mBEEF run on Hf2TiTe6 in R-3 finished: density of states within about 0.2 eV of the Fermi level = 0.332 states/eV per atom
SG4 run on LaRhAl4Si2 in P4/mmm, keeping the SrRhAl4Si2 lattice finished: density of states within about 0.2 eV of the Fermi level = 0.315 states/eV per atom
DFT-LDA run on HfTaIr4Zn2 in P4/mmm finished: density of states within about 0.2 eV of the Fermi level = 0.270 states/eV per atom
HSE06 hybrid DFT run on MoSi in P4/nmm finished: density of states within about 0.2 eV of the Fermi level = 0.241 states/eV per atom